Relaxed structures from a DFT study of interstitial O near the interface of amorphous Al2O3 on amorphous SiO2

They can include metastable forms and reference structures, such as a clean host or a free molecule. Learned potentials proposed many of the starting structures, and made any amorphous part.

A periodic cell (Al52O149Si35), relaxed in r2SCAN:
236
Lattice="11 0 0 0 11 0 0 0 24.3453" pbc="T T T"
Al 2.393 8.406 0.029
Al 5.38 0.988 0.145
Al 2.518 2.899 0.138
O 2.887 6.328 0.179
Si 7.156 7.4 0.248
O 4.202 8.686 0.345
O 1.063 1.946 0.371
Si 8.937 5.142 0.406
O 4.074 2.121 0.514
Al 6.031 4.784 0.568
O 2.395 10.288 0.56
Al 0.895 0.207 0.749
Al 10.541 2.807 0.852
O 7.689 4.338 1.136
O 9.453 1.548 1.199
O 6.096 6.515 1.164
Al 9.882 7.752 1.23
O 8.121 8.291 1.252
O 9.598 6.024 1.638
Al 3.853 10.018 1.572
O 1.872 7.982 1.681
O 5.178 0.173 1.75
O 2.663 3.696 1.766
Al 2.413 6.306 1.915
O 5.471 4.05 2.046
Al 4.19 2.917 2.182
O 10.966 3.574 2.386
O 0.632 10.852 2.498
Al 8.527 1.266 2.591
O 10.542 8.517 2.604
Al 7.448 9.082 2.834
O 7.526 10.826 2.819
Al 5.462 6.769 2.889
O 5.842 8.449 2.926
Al 1.276 9.176 2.878
Al 7.161 4.077 2.984
Al 10.338 5.144 3.01
O 1.265 5.545 3.029
O 7.099 2.25 3.127
O 3.726 6.426 3.144
O 3.064 9.893 3.124
Al 1.554 3.684 3.205
Al 5.955 0.825 3.304
O 4.429 1.945 3.633
O 8.785 4.366 3.689
Al 0.334 0.844 3.921
O 1.647 2 3.909
O 6.359 5.559 3.887
O 9.639 1.385 3.972
O 8.427 8.417 4.111
O 10.159 6.279 4.317
O 2.856 4.043 4.421
Al 10.233 8.005 4.351
O 0.983 8.601 4.543
Al 3.841 10.266 4.643
Al 2.977 5.769 4.707
O 5.534 10.777 4.723
Al 3.163 2.293 4.97
Al 9.465 2.413 5.408
O 10.897 3.418 5.421
Al 9.164 5.174 5.368
O 3.544 8.741 5.442
O 0.223 10.917 5.48
O 2.984 0.513 5.573
Al 6.248 5.863 5.685
Al 7.902 8.154 5.797
O 4.352 5.815 5.857
O 7.987 6.33 6.005
O 1.927 6.56 5.998
O 6.115 7.669 5.966
Al 1.907 8.338 6.008
O 8.372 3.621 6.056
O 9.853 8.345 6.205
O 7.9 9.952 6.25
Al 6.363 10.849 6.348
Al 9.645 10.448 6.457
Al 1.591 0.188 6.596
O 6.602 1.509 6.634
O 9.481 1.271 6.734
O 3.493 2.901 6.681
O 10.319 5.558 6.716
Al 4.618 8.16 6.683
O 6.045 4.419 6.826
Al 0.073 4.055 7.033
Al 4.328 4.447 7.111
Al 7.132 3.055 7.157
O 5.37 9.679 7.318
O 1.773 9.603 7.359
O 1.241 1.526 7.671
O 1.655 4.4 7.678
Al 9.933 6.988 7.65
Al 2.05 6.167 7.789
O 3.281 7.776 7.885
Al 2.435 2.859 8.249
O 10.046 10.528 8.196
Al 10.488 1.365 8.318
O 10.223 3.186 8.365
O 3.753 5.696 8.443
O 0.577 7.026 8.467
O 8.754 8.177 8.521
O 8.935 5.761 8.784
O 7.445 3.492 8.893
O 5.536 1.779 9.043
O 4.096 3.754 8.965
Al 2.597 9.304 9.02
Al 5.806 9.314 9.005
Al 8.808 9.796 9.198
Al 9.057 4.093 9.347
O 7.111 10.432 9.295
Al 7.867 6.959 9.408
O 6.234 7.659 9.486
Al 5.83 3.503 9.747
O 4.27 9.606 9.69
O 1.89 2.738 9.951
O 2.263 10.842 9.962
O 10.763 1.079 10.152
Al 6.57 0.972 10.306
O 1.826 5.456 10.266
Al 0.771 6.904 10.255
Al 3.728 5.28 10.366
O 2.001 8.2 10.376
O 5.587 5.155 10.461
O 8.24 1.348 10.703
Al 1.502 1.225 10.8
O 9.335 9.95 10.821
O 9.664 4.122 10.973
Si 9.536 0.504 11.139
O 7.835 6.708 11.129
O 10.358 7.297 11.127
Al 3.793 10.597 11.109
Al 5.917 6.803 11.215
O 4.058 6.876 11.2
O 5.951 2.609 11.263
Al 1.5 3.921 11.325
O 5.592 0.06 11.579
O 3.304 4.104 11.797
Si 2.951 7.954 11.753
O 2.966 0.921 12.021
Si 9.12 7.098 12.124
O 0.871 2.329 12.194
O 3.52 9.32 12.264
Si 9.159 4.334 12.499
O 7.559 4.14 12.589
O 9.985 0.703 12.673
Si 6.41 3.065 12.75
O 0.849 4.865 12.654
O 6.055 7.652 12.739
O 1.953 7.239 12.775
O 9.367 5.823 13.067
O 8.612 8.272 13.099
Si 5.993 0.256 13.202
Si 10.712 2.002 13.321
O 6.825 1.639 13.417
Si 3.643 3.959 13.412
O 9.743 3.248 13.511
Si 3.159 1.022 13.647
O 5.242 3.848 13.559
Si 1.565 5.903 13.621
Si 7.092 8.413 13.693
O 6.824 10.019 13.739
O 4.615 0.446 14.004
O 3.021 2.591 14.027
O 2.966 5.222 14.168
O 2.113 0.125 14.475
O 0.108 1.645 14.833
O 0.595 6.407 14.784
O 7.032 7.869 15.215
Si 1.045 0.59 15.599
Si 10.923 6.532 16.223
O 0.243 10.345 16.193
O 9.752 5.436 16.465
O 10.278 7.998 16.476
O 1.799 1.327 16.801
Si 6.834 7.907 16.812
O 5.358 7.347 17.186
O 1.104 6.307 17.291
Si 10.65 9.336 17.301
O 7.056 9.472 17.299
O 7.752 6.774 17.523
O 8.124 1.226 17.618
O 1.711 3.765 17.657
Si 8.782 5.558 17.765
O 3.169 8.359 17.918
O 8.124 4.06 17.983
Si 1.852 2.235 18.11
O 9.413 10.006 18.074
Si 7.935 10.627 18.085
Si 1.841 5.26 18.247
O 3.396 5.725 18.26
Si 4.197 7.149 18.262
O 0.668 8.967 18.489
Si 7.968 2.557 18.604
O 3.283 2 18.837
O 9.694 6.106 19
Si 2.173 8.998 19.012
O 0.727 1.75 19.201
O 6.486 2.311 19.251
O 2.579 10.518 19.283
O 7.258 10.792 19.562
O 1.078 5.24 19.689
O 4.726 7.286 19.81
Si 3.303 0.797 19.922
O 9.027 2.463 19.854
O 4.803 0.412 20.241
Si 6.304 0.969 20.165
Si 10.644 5.762 20.27
O 2.342 8.103 20.352
Si 0.779 1.423 20.806
Si 3.687 7.516 21.043
O 9.707 4.731 21.082
O 2.365 1.26 21.188
Si 9.558 3.161 21.231
O 10.965 0.121 21.283
O 10.988 6.858 21.372
O 0.049 2.626 21.592
O 6.608 1.349 21.677
O 3.405 6.185 21.903
O 4.331 8.619 22.036
O 9.912 8.987 22.133
O 8.535 2.871 22.445
Si 10.104 10.528 22.54
Si 0.017 7.888 22.6
O 8.678 0.256 22.73
Si 7.708 1.535 22.827
O 1.53 8.371 22.904
O 2.517 4.052 23.237
Si 3.452 5.352 23.287
Si 5.076 9.132 23.342
O 5.154 10.704 23.386
O 6.491 8.35 23.51
O 4.983 4.896 23.592
O 8.039 6.221 23.876
O 10.513 7.366 24.047
O 10.832 10.525 23.965
O 6.888 1.752 24.2
O 10.042 4.162 24.206

A periodic cell (Al52O149Si35), relaxed in r2SCAN:
236
Lattice="11 0 0 0 11 0 0 0 24.3453" pbc="T T T"
Al 2.378 8.411 0.026
Al 5.357 0.987 0.126
Al 2.499 2.896 0.126
O 2.87 6.328 0.174
Si 7.127 7.399 0.23
O 4.186 8.691 0.336
O 1.044 1.94 0.361
Si 8.9 5.137 0.399
O 4.071 2.142 0.497
Al 5.996 4.794 0.567
O 2.382 10.285 0.596
Al 0.876 0.205 0.764
Al 10.515 2.792 0.843
O 7.651 4.336 1.128
O 9.444 1.518 1.182
O 6.065 6.524 1.153
Al 9.851 7.747 1.212
O 8.091 8.293 1.231
O 9.55 6.022 1.633
Al 3.843 9.989 1.605
O 5.141 0.177 1.732
O 1.852 7.983 1.673
O 2.635 3.688 1.754
Al 2.377 6.301 1.906
O 5.432 4.09 2.06
Al 4.167 2.93 2.171
O 10.914 3.53 2.397
O 0.613 10.851 2.511
Al 8.507 1.252 2.572
O 10.512 8.513 2.588
Al 7.409 9.077 2.815
O 7.494 10.82 2.784
O 1.192 5.524 2.944
Al 5.431 6.762 2.888
O 5.795 8.451 2.916
Al 1.251 9.174 2.862
Al 7.131 4.093 2.985
Al 10.314 5.132 2.986
O 7.08 2.258 3.077
O 3.685 6.424 3.147
Al 1.516 3.665 3.183
O 3.062 9.843 3.17
Al 5.926 0.847 3.265
O 4.413 1.971 3.626
O 8.755 4.366 3.692
Al 0.312 0.861 3.933
O 1.655 1.976 3.884
O 6.369 5.602 3.898
O 9.59 1.341 3.979
O 8.382 8.366 4.075
O 10.164 6.255 4.317
Al 10.192 7.983 4.323
O 2.762 4.051 4.42
O 0.97 8.549 4.506
Al 3.015 5.746 4.735
Al 3.847 10.265 4.675
O 5.534 10.782 4.664
Al 3.154 2.324 4.983
Al 9.132 5.18 5.347
Al 9.392 2.347 5.431
O 10.878 3.267 5.432
O 0.241 10.882 5.472
O 2.99 0.518 5.599
O 3.552 8.799 5.634
Al 6.213 5.921 5.727
O 4.397 5.697 5.771
Al 7.881 8.194 5.785
O 7.993 6.373 5.998
Al 1.861 8.318 5.962
O 8.409 3.655 6.1
O 1.978 6.575 6.076
O 6.092 7.713 6.12
O 7.986 10.016 6.091
Al 6.513 0.004 6.188
O 9.84 8.323 6.188
O 6.637 1.673 6.372
Al 9.69 10.404 6.47
Al 1.594 0.142 6.592
O 3.532 2.945 6.681
O 10.319 5.477 6.712
O 9.497 1.214 6.767
Al 4.738 8.511 6.89
Al 10.961 3.908 7.037
O 6.08 4.563 6.98
Al 7.09 3.133 7.114
Al 4.321 4.557 7.226
O 5.679 9.95 7.278
O 1.675 9.497 7.356
Al 9.826 6.904 7.609
O 1.269 1.436 7.719
O 1.545 4.223 7.668
Al 1.838 5.938 7.789
Al 2.513 2.808 8.247
O 10.065 10.464 8.232
O 3.549 5.923 8.263
Al 10.505 1.297 8.351
O 10.134 3.096 8.414
O 0.482 6.958 8.44
O 8.757 8.099 8.538
O 4.004 8.758 8.532
O 8.719 5.654 8.71
O 7.32 3.238 8.922
O 4.165 3.679 8.98
Al 2.414 9.363 9.015
Al 5.732 9.52 9.012
O 5.665 1.263 9.191
Al 8.924 4.009 9.341
Al 8.906 9.675 9.301
O 4.764 0.105 9.442
Al 7.744 6.934 9.382
O 7.262 10.303 9.527
O 6.208 7.824 9.578
Al 5.762 3.519 9.824
O 1.95 2.711 9.946
Al 3.746 5.319 10.046
O 2.372 10.819 10.003
O 1.802 5.421 10.133
O 10.87 1.018 10.184
Al 0.713 6.841 10.216
O 5.638 5.222 10.341
O 1.923 8.174 10.302
Al 6.815 0.826 10.508
Al 1.565 1.244 10.827
O 8.413 1.305 10.933
O 9.57 4.137 10.94
O 9.544 9.88 10.888
O 7.806 6.699 11.117
O 4.025 6.81 11.09
O 10.334 7.27 11.111
Al 3.969 10.859 11.086
Si 9.719 0.421 11.236
Al 5.879 6.868 11.194
O 6.022 2.579 11.284
Al 1.585 3.96 11.28
Si 2.99 7.954 11.588
O 3.349 4.119 11.744
O 5.731 0.079 11.775
O 3.805 9.287 11.756
O 3.016 0.956 12.077
Si 9.089 7.086 12.103
O 0.943 2.412 12.192
Si 9.143 4.339 12.482
O 0.911 5.03 12.525
O 10.242 0.642 12.748
O 7.556 4.153 12.652
O 6.015 7.683 12.748
Si 6.423 3.067 12.793
O 2.082 7.414 12.792
O 9.372 5.823 13.056
O 8.579 8.268 13.075
Si 10.814 2.049 13.338
Si 6.048 0.271 13.386
Si 3.655 4.012 13.355
O 9.777 3.242 13.455
O 5.244 3.873 13.546
Si 1.626 6.023 13.548
O 6.835 1.685 13.556
Si 3.191 1.081 13.713
Si 7.078 8.395 13.717
O 6.846 10.008 13.919
O 3.048 2.654 14.041
O 4.618 0.453 14.105
O 2.991 5.288 14.102
O 2.112 0.168 14.476
O 0.634 6.475 14.719
O 0.196 1.781 14.876
O 7.045 7.781 15.213
Si 1.054 0.638 15.617
Si 10.959 6.549 16.166
O 0.194 10.406 16.157
O 9.786 5.452 16.409
O 10.314 8.014 16.432
O 1.843 1.294 16.84
Si 6.861 7.869 16.809
O 1.134 6.294 17.235
O 5.388 7.322 17.202
O 7.086 9.444 17.269
Si 10.664 9.353 17.263
O 7.784 6.744 17.521
O 8.155 1.2 17.595
O 1.718 3.754 17.649
Si 8.83 5.538 17.726
O 8.188 4.03 17.94
O 3.207 8.363 17.911
Si 1.873 2.234 18.132
O 9.429 9.977 18.074
Si 7.952 10.602 18.065
Si 1.857 5.258 18.217
O 3.412 5.717 18.236
Si 4.215 7.138 18.265
O 0.712 8.994 18.424
Si 8.005 2.535 18.578
O 3.301 2.02 18.867
O 9.739 6.084 18.962
Si 2.199 9.008 18.989
O 0.746 1.747 19.218
O 6.517 2.297 19.217
O 2.602 10.524 19.281
O 7.265 10.772 19.534
O 1.11 5.255 19.667
O 9.047 2.439 19.842
O 4.719 7.269 19.819
Si 3.322 0.798 19.935
Si 6.327 0.96 20.14
O 4.825 0.408 20.229
Si 10.668 5.753 20.249
O 2.332 8.103 20.328
Si 0.795 1.408 20.822
O 9.732 4.712 21.05
Si 3.666 7.512 21.038
O 2.383 1.247 21.204
Si 9.57 3.146 21.22
O 10.986 0.101 21.293
O 10.985 6.851 21.358
O 6.632 1.339 21.649
O 0.054 2.607 21.604
O 3.374 6.183 21.898
O 4.301 8.621 22.029
O 9.903 8.978 22.13
O 8.536 2.87 22.429
Si 10.111 10.516 22.544
Si 0.006 7.875 22.594
O 8.693 0.259 22.727
Si 7.712 1.531 22.816
O 1.516 8.365 22.9
O 2.489 4.052 23.229
Si 3.426 5.351 23.282
Si 5.054 9.137 23.329
O 5.135 10.709 23.359
O 6.466 8.349 23.489
O 4.957 4.894 23.583
O 8.009 6.216 23.862
O 10.496 7.346 24.037
O 10.834 10.499 23.972
O 6.874 1.74 24.178
O 10.012 4.156 24.212

A periodic cell (Al52O149Si35), relaxed in r2SCAN:
236
Lattice="11 0 0 0 11 0 0 0 24.3453" pbc="T T T"
Al 2.38 8.375 0.04
Al 5.359 0.966 0.127
Al 2.499 2.873 0.14
O 2.877 6.301 0.199
Si 7.119 7.374 0.243
O 1.046 1.915 0.362
Si 8.893 5.111 0.408
O 4.185 8.668 0.352
O 4.08 2.131 0.5
Al 5.991 4.772 0.57
O 2.375 10.258 0.59
Al 0.87 0.178 0.749
Al 10.516 2.766 0.841
O 7.643 4.306 1.132
O 9.451 1.482 1.167
O 6.06 6.494 1.165
Al 9.84 7.715 1.228
O 8.084 8.265 1.244
Al 3.83 9.974 1.604
O 5.132 0.156 1.729
O 9.537 5.99 1.65
O 1.839 7.952 1.682
O 2.629 3.653 1.774
Al 2.37 6.276 1.931
O 5.42 4.086 2.071
Al 4.17 2.909 2.178
O 10.908 3.493 2.402
Al 8.499 1.22 2.548
O 0.605 10.823 2.498
O 10.5 8.485 2.602
Al 7.398 9.041 2.832
O 7.497 10.786 2.787
O 1.174 5.493 2.947
Al 5.424 6.715 2.906
O 5.794 8.399 2.93
Al 1.238 9.145 2.867
O 7.07 2.23 3.03
Al 7.121 4.064 2.988
Al 10.302 5.092 3.001
Al 1.508 3.646 3.202
O 3.674 6.393 3.182
O 3.037 9.813 3.162
Al 5.919 0.823 3.26
O 4.412 1.952 3.632
O 8.741 4.322 3.709
Al 0.304 0.838 3.909
O 1.64 1.961 3.914
O 6.354 5.56 3.937
O 9.586 1.325 3.959
O 8.369 8.321 4.09
O 10.153 6.216 4.334
Al 10.185 7.946 4.331
O 2.754 4.033 4.447
O 0.963 8.52 4.515
O 5.51 10.674 4.579
Al 3.823 10.212 4.667
Al 3.023 5.723 4.782
Al 3.16 2.298 4.994
Al 9.374 2.355 5.389
O 10.828 3.337 5.383
Al 9.133 5.143 5.373
O 0.237 10.875 5.452
O 2.996 0.488 5.591
O 3.544 8.745 5.626
O 4.402 5.665 5.829
Al 6.213 5.89 5.773
Al 7.889 8.156 5.809
O 6.585 1.615 6.036
O 7.985 6.332 6.026
Al 1.85 8.299 5.978
O 8.367 3.621 6.111
O 1.977 6.556 6.113
O 7.989 9.986 6.082
Al 6.497 10.929 6.069
O 6.098 7.689 6.192
O 9.842 8.292 6.181
Al 9.691 10.426 6.433
Al 1.589 0.138 6.58
O 9.483 1.23 6.738
O 3.538 2.915 6.699
O 10.297 5.469 6.758
Al 6.982 2.99 6.937
Al 4.723 8.509 6.906
Al 10.996 3.914 7.003
O 6.076 4.489 7.038
O 5.59 10.011 7.208
Al 4.304 4.534 7.28
O 1.685 9.505 7.348
Al 9.842 6.937 7.616
O 1.259 1.458 7.684
O 1.565 4.232 7.662
Al 1.832 5.951 7.845
O 10.137 10.475 8.173
Al 10.509 1.305 8.333
Al 2.507 2.799 8.265
O 3.538 5.917 8.327
O 10.155 3.111 8.381
O 0.483 7.016 8.443
O 8.752 8.153 8.493
O 4.007 8.79 8.537
O 6.948 2.342 8.673
O 8.818 5.76 8.828
O 4.174 3.648 8.986
Al 2.432 9.425 9.012
Al 5.714 9.67 8.969
Al 8.915 9.747 9.208
O 7.321 10.463 9.241
O 7.439 3.617 9.28
Al 9.185 4.143 9.408
Al 7.769 7.044 9.432
O 5.04 0.199 9.636
O 6.242 7.974 9.621
O 1.876 2.762 9.942
Al 5.721 3.703 9.862
O 2.43 10.914 9.94
Al 3.665 5.411 10.14
O 10.835 1.037 10.176
O 1.727 5.498 10.154
Al 0.675 6.943 10.229
O 1.877 8.278 10.318
Al 6.675 0.809 10.352
O 5.552 5.353 10.39
Al 1.575 1.267 10.823
O 9.461 9.911 10.831
O 8.305 1.315 10.865
O 9.958 4.19 10.963
O 5.883 2.49 11.129
O 3.974 6.944 11.119
Al 4.062 10.905 11.071
Si 9.621 0.459 11.193
O 7.767 6.756 11.157
Al 5.835 7.025 11.209
O 10.301 7.297 11.163
Al 1.466 3.994 11.28
Si 2.923 8.068 11.632
O 3.302 4.204 11.667
O 5.855 0.008 11.842
O 3.697 9.406 11.856
O 3.095 1.044 12.029
Si 9.05 7.112 12.149
O 0.935 2.38 12.22
O 7.669 4.015 12.211
Si 9.243 4.331 12.431
Si 6.47 3.041 12.589
O 0.927 5.011 12.622
O 10.133 0.662 12.714
O 1.999 7.455 12.79
O 6.002 7.826 12.768
O 9.292 5.804 13.065
O 8.581 8.29 13.14
Si 10.777 2.017 13.338
O 5.347 3.972 13.301
Si 3.732 4.094 13.255
Si 6.126 0.309 13.412
O 6.884 1.757 13.485
O 9.766 3.244 13.471
Si 1.67 6.046 13.574
Si 3.266 1.165 13.663
Si 7.077 8.47 13.774
O 3.158 2.749 13.981
O 3.111 5.381 14.027
O 4.684 0.546 14.107
O 6.91 10.079 14.06
O 2.167 0.261 14.416
O 0.711 6.451 14.786
O 0.15 1.719 14.871
O 7.018 7.78 15.237
Si 1.1 0.63 15.581
O 0.315 10.345 16.118
Si 10.99 6.536 16.208
O 9.815 5.438 16.432
O 10.332 8 16.438
O 1.865 1.309 16.807
Si 6.866 7.858 16.836
O 5.405 7.291 17.245
Si 10.704 9.352 17.238
O 1.138 6.295 17.308
O 7.094 9.429 17.301
O 7.811 6.741 17.529
O 8.14 1.208 17.577
O 1.717 3.741 17.659
Si 8.847 5.528 17.741
O 8.19 4.027 17.945
O 3.202 8.313 17.917
O 9.462 10.024 17.998
Si 1.883 2.216 18.12
Si 7.97 10.608 18.052
Si 1.865 5.232 18.258
O 3.424 5.679 18.273
Si 4.22 7.105 18.292
O 0.709 8.99 18.436
Si 8.004 2.531 18.576
O 3.309 2 18.859
O 9.75 6.06 18.987
Si 2.201 8.982 18.988
O 0.755 1.703 19.194
O 6.521 2.295 19.226
O 2.632 10.495 19.252
O 7.308 10.78 19.536
O 1.115 5.204 19.706
O 9.055 2.42 19.832
O 4.713 7.252 19.847
Si 3.338 0.77 19.917
Si 6.342 0.95 20.138
O 4.844 0.385 20.209
Si 10.672 5.713 20.275
O 2.324 8.09 20.338
Si 0.802 1.371 20.799
O 9.723 4.679 21.068
Si 3.651 7.495 21.057
O 2.388 1.201 21.185
Si 9.581 3.108 21.217
O 10.973 0.076 21.27
O 10.996 6.802 21.388
O 0.075 2.581 21.579
O 6.627 1.327 21.653
O 3.358 6.166 21.916
O 4.286 8.602 22.048
O 9.915 8.94 22.117
O 8.567 2.81 22.436
Si 10.107 10.481 22.523
Si 0.008 7.841 22.609
O 8.675 0.198 22.711
Si 7.718 1.486 22.816
O 1.518 8.327 22.916
O 2.481 4.034 23.247
Si 3.421 5.33 23.296
Si 5.048 9.115 23.343
O 5.13 10.687 23.363
O 6.459 8.323 23.501
O 4.954 4.87 23.584
O 8.002 6.191 23.874
O 10.835 10.481 23.948
O 10.485 7.326 24.052
O 6.886 1.699 24.182
O 10.008 4.135 24.22

A periodic cell (Al52O149Si35, charge +1, net moment 1 μB), relaxed in r2SCAN:
236
Lattice="11 0 0 0 11 0 0 0 24.3453" pbc="T T T"
Al 2.416 8.388 0.048
Al 5.365 0.98 0.149
Al 2.539 2.911 0.121
O 2.891 6.337 0.175
Si 7.176 7.436 0.252
O 1.099 1.943 0.371
Si 8.953 5.175 0.371
O 4.23 8.668 0.377
O 4.088 2.14 0.518
Al 6.043 4.825 0.528
O 2.431 10.276 0.553
Al 0.937 0.19 0.734
Al 10.562 2.835 0.739
O 9.403 1.608 0.92
O 7.703 4.354 1.106
O 6.109 6.542 1.16
Al 9.903 7.751 1.265
O 8.145 8.296 1.283
Al 3.859 10.007 1.588
O 2.696 3.759 1.741
O 9.562 6.018 1.659
O 1.893 7.978 1.715
O 5.156 0.188 1.772
Al 2.43 6.293 1.911
O 5.479 4.086 2.011
Al 4.208 2.94 2.168
Al 8.489 1.246 2.302
O 10.983 3.613 2.292
O 0.659 10.818 2.483
O 10.568 8.472 2.663
O 7.518 10.828 2.732
Al 7.461 9.088 2.848
Al 7.136 4.079 2.913
Al 5.468 6.771 2.881
Al 1.29 9.16 2.931
O 7.121 2.255 3.033
Al 10.379 5.151 2.978
O 1.261 5.56 3.046
O 5.862 8.445 2.974
Al 1.564 3.686 3.146
O 3.084 9.877 3.147
O 3.737 6.404 3.152
Al 5.978 0.835 3.296
O 9.729 1.514 3.529
O 4.465 1.998 3.647
O 8.796 4.204 3.732
Al 0.326 0.912 3.829
O 1.694 1.994 3.784
O 6.397 5.558 3.87
O 8.434 8.521 4.18
O 10.064 6.263 4.271
O 2.806 4.035 4.431
Al 10.232 8.003 4.41
O 0.969 8.671 4.646
Al 2.953 5.76 4.705
Al 3.83 10.273 4.671
Al 9.2 2.654 4.816
O 5.53 10.855 4.778
Al 3.133 2.289 4.927
O 10.823 3.209 5.319
Al 9.109 5.236 5.385
O 0.02 0.122 5.476
O 2.884 0.517 5.539
O 8.46 1.155 5.507
O 3.526 8.764 5.485
Al 6.208 5.877 5.676
O 4.346 5.75 5.843
Al 7.903 8.13 5.854
O 7.921 6.323 6.014
O 1.931 6.522 6.011
O 6.068 7.667 6.025
O 8.424 3.674 6.096
Al 1.916 8.309 6.12
O 9.823 8.162 6.21
Al 9.349 10.82 6.209
O 7.838 9.85 6.447
Al 6.361 10.854 6.392
Al 1.47 0.181 6.544
O 3.483 2.882 6.681
O 10.296 5.487 6.686
Al 4.579 8.193 6.742
O 6.072 4.397 6.815
Al 10.964 3.925 6.888
O 6.708 1.466 6.954
Al 4.36 4.39 7.043
Al 7.212 3.115 7.188
O 1.668 9.652 7.386
O 5.313 9.729 7.35
O 1.491 4.312 7.617
Al 9.983 6.966 7.611
O 1.232 1.52 7.669
Al 2.088 6.046 7.81
O 3.228 7.769 7.89
O 9.713 0.093 7.951
Al 2.4 2.877 8.191
O 10.107 3.085 8.281
O 0.602 6.984 8.435
O 3.637 5.127 8.51
O 8.881 8.265 8.542
Al 10.689 1.452 8.573
O 8.944 5.806 8.782
O 4.718 2.804 9.013
O 7.478 3.493 8.954
Al 2.618 9.307 8.997
Al 5.806 9.343 9.013
Al 8.772 9.954 9.017
O 5.329 1.451 9.063
Al 9.112 4.141 9.33
O 7.08 10.494 9.299
Al 7.993 7.087 9.466
O 6.32 7.717 9.496
O 4.285 9.533 9.746
O 1.917 2.791 9.919
Al 5.997 3.702 9.9
O 2.361 10.9 9.947
Al 0.74 6.966 10.222
O 10.897 1.04 10.253
O 1.785 5.52 10.286
Al 6.621 0.972 10.362
Al 3.657 5.387 10.371
O 1.945 8.275 10.383
O 5.522 5.25 10.468
O 9.431 9.96 10.618
O 8.319 1.323 10.734
Al 1.658 1.265 10.852
O 9.824 4.135 10.921
O 10.32 7.297 11.109
Al 3.856 10.61 11.111
Si 9.604 0.449 11.156
O 6.051 2.575 11.22
O 7.829 6.694 11.157
Al 5.911 6.916 11.197
O 4.034 6.974 11.165
Al 1.48 3.966 11.323
O 5.66 0.047 11.627
O 3.315 4.144 11.745
Si 2.904 8.024 11.754
O 3.086 0.978 12.025
Si 9.121 7.085 12.148
O 0.936 2.331 12.208
O 3.476 9.379 12.291
O 7.644 4.113 12.414
Si 9.254 4.318 12.446
O 10.07 0.622 12.685
Si 6.495 3.064 12.722
O 0.873 4.859 12.698
O 6.057 7.743 12.726
O 1.929 7.261 12.763
O 9.4 5.794 13.061
O 8.628 8.266 13.114
Si 6.049 0.265 13.251
Si 10.765 1.959 13.319
O 6.88 1.661 13.427
O 9.752 3.181 13.44
O 5.316 3.901 13.444
Si 3.704 4.007 13.36
Si 1.598 5.924 13.636
Si 3.232 1.066 13.665
Si 7.11 8.434 13.723
O 6.9 10.049 13.796
O 4.675 0.471 14.047
O 3.115 2.645 14.011
O 3.043 5.277 14.112
O 2.157 0.184 14.461
O 0.137 1.655 14.842
O 0.646 6.399 14.818
O 7.031 7.856 15.225
Si 1.087 0.603 15.611
O 0.295 10.339 16.173
Si 10.953 6.534 16.254
O 9.778 5.439 16.485
O 10.307 8.004 16.473
O 1.835 1.338 16.811
Si 6.848 7.901 16.832
O 5.375 7.336 17.201
O 1.122 6.313 17.33
Si 10.676 9.349 17.291
O 7.071 9.468 17.308
O 7.777 6.772 17.531
O 8.116 1.233 17.622
O 1.723 3.764 17.672
Si 8.805 5.556 17.788
O 3.176 8.347 17.918
O 8.147 4.058 18.006
O 9.433 10.032 18.04
Si 1.874 2.237 18.133
Si 7.946 10.632 18.089
Si 1.858 5.254 18.277
O 3.414 5.717 18.284
Si 4.208 7.145 18.274
O 0.683 8.991 18.489
Si 7.979 2.554 18.626
O 3.303 2.012 18.864
O 9.713 6.105 19.025
Si 2.189 9.009 19.008
O 0.745 1.737 19.212
O 6.505 2.312 19.291
O 2.616 10.525 19.263
O 7.282 10.791 19.573
O 1.092 5.221 19.716
O 4.732 7.301 19.821
Si 3.327 0.794 19.936
O 9.043 2.434 19.87
Si 6.329 0.962 20.195
O 4.826 0.41 20.265
Si 10.656 5.737 20.295
O 2.346 8.127 20.361
Si 0.793 1.397 20.816
Si 3.685 7.524 21.045
O 9.709 4.7 21.089
O 2.378 1.234 21.202
Si 9.57 3.131 21.248
O 10.977 0.092 21.289
O 0.006 6.81 21.419
O 0.062 2.596 21.613
O 6.629 1.325 21.715
O 3.382 6.185 21.886
O 4.338 8.595 22.067
O 9.931 8.951 22.157
O 8.56 2.834 22.475
Si 10.122 10.496 22.547
Si 0.034 7.856 22.63
O 8.685 0.202 22.735
Si 7.739 1.494 22.862
O 1.541 8.349 22.933
O 2.513 4.062 23.227
Si 3.445 5.364 23.268
Si 5.076 9.136 23.36
O 5.103 10.708 23.395
O 6.52 8.409 23.535
O 4.98 4.919 23.569
O 8.037 6.252 23.865
O 10.855 10.504 23.974
O 10.076 4.236 24.149
O 10.527 7.341 24.087
O 6.903 1.692 24.239
